Simulation summary

VZrSb$_{2}$Cl$_{2}$, two-dimensional crystal; DFT-LDA (remark: doubtful); workfunction 4.7 eV
MoHfNa$_{2}$O$_{6}$ [R3]; GGA-PBEsol; V/N 12 Å³ per atom
ReWSe$_{2}$Te$_{2}$ [P$\bar{6}$m2]; r²SCAN+rVV10 (remark: doubtful: it includes the strain energy of another functional's geometry); formation energy -0.1 eV atom⁻¹
In$_{6}$P$_{5}$As [C222], -1.2% equibiaxial strain in (001); SevenNet-0 (machine-learned potential); elastic strain energy 2.247 meV/atom; mean in-plane normal stress in the tension-positive convention -1.121 GPa
ZnGeN2 [P-6m2], on the lattice of ZnSiN2; GGA-PBE; mean carrier speed at the Fermi energy 3.168 10⁵ m/s
Ti$_{2}$PbBaO$_{6}$ [P4/mmm]; MACE-MPA-0 (machine-learned potential); V/N 13 Å³ per atom
Ni$_{3}$Pd [Fm$\bar{3}$m]; GGA-PBE; V/N 12 Å³ per atom
GeHf5N8 [Pm]; GGA-PBE; mass density 8.191 g cm⁻³; mean nearest-neighbour distance 2.009 Å; lattice parameter a 8.106 Å; b-axis lattice constant 3.504 Å; unit-cell parameter c 8.596 Å; interaxial angle β in the conventional cell 116.6 °
awaruite (FeNi$_{3}$); DFT-LDA; electronic density of states near the Fermi level (within about 0.2 eV) 0.804 states/eV per atom; spin polarisation in the vicinity of the Fermi level -59.55 %; largest local spin magnetic moment μ$_{spin}$ 2.748 μ_B [measured: ordered moment = 3.1 μB (single crystal, for Fe, 300 K, atomically ordered, neutron scattering)]
Co$_{2}$TiZrSb$_{2}$ [P$\bar{4}$m2]; DFT-LDA (remark: without LO-TO splitting); ω$_{max}$(Γ) 270 cm⁻¹
GaInHgTe$_{4}$ [Ama2]; PET-MAD-S 1.6+D3(BJ) (machine-learned potential); V/N 33 Å³ per atom
Ga$_{2}$InAlP$_{3}$As [Imm2]; rSCAN (remark: doubtful: it includes the strain energy of another functional's geometry); energy relative to the Pm ordering -0.385 meV/atom
barium monosilicide (BaSi) [Cmcm]; GGA-PBE; electronic density of states near the Fermi level (within about 0.2 eV) 0.326 states/eV per atom
Cu$_{3}$AgNi$_{2}$ [Pm]; revPBE (remark: doubtful: it includes the strain energy of another functional's geometry); formation energy 0.1 eV atom⁻¹
GeSi$_{5}$ [Imm2], +3% [001] uniaxial strain, lateral dimensions fixed; GGA-PBEsol; mean nearest-neighbour distance 2.385 Å; shortest Ge–neighbor distance in the first coordination shell 2.421 Å; longest center-to-vertex distance in the Ge coordination polyhedron 2.433 Å
YAl2GaO6 [R3]; SevenNet-l3i5 (machine-learned potential); shear modulus (VRH average) 79.60 GPa; VRH Young's modulus 206.9 GPa; stiffness matrix element C11 322.8 GPa; stiffness matrix element C12 147.6 GPa; stiffness matrix element C13 91.34 GPa; stiffness matrix element C33 265.8 GPa